DFT results

1. La2PPd2Sb (P-6m2, hexagonal): r2SCAN meta-GGA average volume of lanthanum atoms by Bader partitioning 21.8 Å³, average volume of palladium atoms by Bader partitioning 22.4 Å³, average volume of antimony atoms by Bader partitioning 28.1 Å³, average volume of phosphorus atoms by Bader partitioning 24.1 Å³
2. LaPdGa intermetallic (Pnma, orthorhombic): r2SCAN meta-GGA average volume of lanthanum atoms by Bader partitioning 22.3 Å³, average volume of palladium atoms by Bader partitioning 23.7 Å³, average volume of gallium atoms by Bader partitioning 19.2 Å³
3. Y2Ti2Fe15 intermetallic (R-3m, rhombohedral): r2SCAN meta-GGA average volume of yttrium atoms by Bader partitioning 14.9 Å³, average volume of titanium atoms by Bader partitioning 11.0 Å³, average volume of iron atoms by Bader partitioning 14.5 Å³
4. YScO2Te (P21/m): r2SCAN meta-GGA average volume of yttrium atoms by Bader partitioning 13.7 Å³, average volume of scandium atoms by Bader partitioning 9.9 Å³, average volume of oxygen atoms by Bader partitioning 13.8 Å³, average volume of tellurium atoms by Bader partitioning 42.5 Å³
5. rubidium manganese bromide Rb3Mn2Br8 (R-3m, rhombohedral): r2SCAN+U+rVV10 average volume of rubidium atoms by Bader partitioning 29.9 Å³, average volume of manganese atoms by Bader partitioning 14.0 Å³, average volume of bromine atoms by Bader partitioning 41.9 Å³
6. FePd8Au2 intermetallic (C2/m, monoclinic): r2SCAN meta-GGA average volume of iron atoms by Bader partitioning 10.7 Å³, average volume of palladium atoms by Bader partitioning 15.3 Å³, average volume of gold atoms by Bader partitioning 17.2 Å³
7. C6H7BrClN (Pca21): r2SCAN+rVV10 average volume of carbon atoms by Bader partitioning 10.6 Å³, average volume of hydrogen atoms by Bader partitioning 4.8 Å³, average volume of nitrogen atoms by Bader partitioning 13.5 Å³, average volume of bromine atoms by Bader partitioning 41.0 Å³, average volume of chlorine atoms by Bader partitioning 29.2 Å³
8. Mg4IrAg3 intermetallic (P4/mmm, tetragonal): r2SCAN meta-GGA average volume of magnesium atoms by Bader partitioning 5.8 Å³, average volume of iridium atoms by Bader partitioning 28.7 Å³, average volume of silver atoms by Bader partitioning 28.2 Å³
9. NiNb4C2S4 (P2/m): r2SCAN meta-GGA average volume of nickel atoms by Bader partitioning 10.0 Å³, average volume of niobium atoms by Bader partitioning 11.7 Å³, average volume of carbon atoms by Bader partitioning 12.0 Å³, average volume of sulfur atoms by Bader partitioning 20.3 Å³
10. BaCa2Zn intermetallic (I4/mmm, tetragonal): r2SCAN meta-GGA average volume of barium atoms by Bader partitioning 35.2 Å³, average volume of calcium atoms by Bader partitioning 38.0 Å³, average volume of zinc atoms by Bader partitioning 41.9 Å³
11. HfIr2Cu intermetallic (P4/mmm, tetragonal): r2SCAN meta-GGA average volume of hafnium atoms by Bader partitioning 11.3 Å³, average volume of iridium atoms by Bader partitioning 18.4 Å³, average volume of copper atoms by Bader partitioning 11.2 Å³
12. cesium lanthanum titanium sulfide CsLaTiS4 (P2_12_12_1, orthorhombic): r2SCAN+rVV10 average volume of cesium atoms by Bader partitioning 39.1 Å³, average volume of lanthanum atoms by Bader partitioning 21.3 Å³, average volume of titanium atoms by Bader partitioning 9.9 Å³, average volume of sulfur atoms by Bader partitioning 33.8 Å³
13. Mg6NiCu intermetallic (Amm2, orthorhombic): r2SCAN meta-GGA average volume of magnesium atoms by Bader partitioning 9.3 Å³, average volume of nickel atoms by Bader partitioning 41.3 Å³, average volume of copper atoms by Bader partitioning 37.9 Å³
14. CaTi2O5 (Pbam): r2SCAN meta-GGA average volume of calcium atoms by Bader partitioning 11.8 Å³, average volume of titanium atoms by Bader partitioning 7.2 Å³, average volume of oxygen atoms by Bader partitioning 13.7 Å³
15. KO6Te2Y (Pnma, orthorhombic): r2SCAN meta-GGA average volume of potassium atoms by Bader partitioning 20.2 Å³, average volume of yttrium atoms by Bader partitioning 12.5 Å³, average volume of tellurium atoms by Bader partitioning 20.9 Å³, average volume of oxygen atoms by Bader partitioning 16.9 Å³
16. Sr3Mg4Pd4 intermetallic (Immm, orthorhombic): r2SCAN meta-GGA average volume of strontium atoms by Bader partitioning 19.9 Å³, average volume of magnesium atoms by Bader partitioning 9.1 Å³, average volume of palladium atoms by Bader partitioning 40.8 Å³
17. BaTl2 (P63/mmc): r2SCAN meta-GGA average volume of barium atoms by Bader partitioning 29.9 Å³, average volume of thallium atoms by Bader partitioning 37.0 Å³
18. CaZn3Al2 (P6/mmm): r2SCAN meta-GGA average volume of calcium atoms by Bader partitioning 14.5 Å³, average volume of zinc atoms by Bader partitioning 21.6 Å³, average volume of aluminum atoms by Bader partitioning 13.8 Å³
19. Rb2SnO2S (Cmcm): r2SCAN meta-GGA average volume of rubidium atoms by Bader partitioning 26.4 Å³, average volume of tin atoms by Bader partitioning 13.0 Å³, average volume of oxygen atoms by Bader partitioning 17.0 Å³, average volume of sulfur atoms by Bader partitioning 35.6 Å³
20. LaMg2Ni (Cmcm): r2SCAN meta-GGA average volume of lanthanum atoms by Bader partitioning 27.1 Å³, average volume of magnesium atoms by Bader partitioning 12.1 Å³, average volume of nickel atoms by Bader partitioning 37.1 Å³
21. NdMg5Ni intermetallic (Cmcm, orthorhombic): r2SCAN meta-GGA average volume of neodymium atoms by Bader partitioning 24.9 Å³, average volume of magnesium atoms by Bader partitioning 17.1 Å³, average volume of nickel atoms by Bader partitioning 42.5 Å³
22. CCo2Nd2Si (Immm, orthorhombic): r2SCAN meta-GGA average volume of neodymium atoms by Bader partitioning 20.5 Å³, average volume of cobalt atoms by Bader partitioning 16.0 Å³, average volume of silicon atoms by Bader partitioning 20.6 Å³, average volume of carbon atoms by Bader partitioning 12.8 Å³
23. Co2Ni5Rh5 intermetallic (C2/m, monoclinic): r2SCAN meta-GGA average volume of cobalt atoms by Bader partitioning 10.4 Å³, average volume of nickel atoms by Bader partitioning 10.6 Å³, average volume of rhodium atoms by Bader partitioning 14.5 Å³
24. cesium rubidium gold sulfide Cs3RbAu6S5 (P31m, trigonal): r2SCAN+rVV10 average volume of cesium atoms by Bader partitioning 35.9 Å³, average volume of rubidium atoms by Bader partitioning 30.7 Å³, average volume of gold atoms by Bader partitioning 30.5 Å³, average volume of sulfur atoms by Bader partitioning 28.7 Å³
25. Mg3Ag2Zn2Ga4 intermetallic (P-3m1, trigonal): r2SCAN meta-GGA average volume of magnesium atoms by Bader partitioning 6.7 Å³, average volume of silver atoms by Bader partitioning 24.2 Å³, average volume of zinc atoms by Bader partitioning 21.8 Å³, average volume of gallium atoms by Bader partitioning 22.5 Å³
26. NbMoMn4 intermetallic (F-43m, cubic): r2SCAN meta-GGA average volume of niobium atoms by Bader partitioning 15.5 Å³, average volume of molybdenum atoms by Bader partitioning 18.1 Å³, average volume of manganese atoms by Bader partitioning 13.0 Å³
27. VRh2Pt6 intermetallic (C2/m, monoclinic): r2SCAN meta-GGA average volume of vanadium atoms by Bader partitioning 8.9 Å³, average volume of rhodium atoms by Bader partitioning 13.9 Å³, average volume of platinum atoms by Bader partitioning 15.9 Å³
28. Rb2CuPdF6 (I4/mmm): r2SCAN+U average volume of rubidium atoms by Bader partitioning 22.8 Å³, average volume of copper atoms by Bader partitioning 8.9 Å³, average volume of palladium atoms by Bader partitioning 14.1 Å³, average volume of fluorine atoms by Bader partitioning 13.4 Å³
29. Br2IK7O2 (I4/mmm, tetragonal): r2SCAN+rVV10 average volume of potassium atoms by Bader partitioning 22.1 Å³, average volume of oxygen atoms by Bader partitioning 20.7 Å³, average volume of iodine atoms by Bader partitioning 55.5 Å³, average volume of bromine atoms by Bader partitioning 50.2 Å³
30. TiCu4ZnAl2 intermetallic (I4_1/amd, tetragonal): r2SCAN meta-GGA average volume of titanium atoms by Bader partitioning 10.0 Å³, average volume of copper atoms by Bader partitioning 16.2 Å³, average volume of zinc atoms by Bader partitioning 12.4 Å³, average volume of aluminum atoms by Bader partitioning 8.9 Å³
31. pyrite-type N2Pt: r2SCAN meta-GGA average volume of platinum atoms by Bader partitioning 12.6 Å³, average volume of nitrogen atoms by Bader partitioning 7.7 Å³
32. HfTa2Cr8Al intermetallic (P3m1, trigonal): r2SCAN meta-GGA average volume of hafnium atoms by Bader partitioning 13.3 Å³, average volume of tantalum atoms by Bader partitioning 15.9 Å³, average volume of chromium atoms by Bader partitioning 13.5 Å³, average volume of aluminum atoms by Bader partitioning 10.4 Å³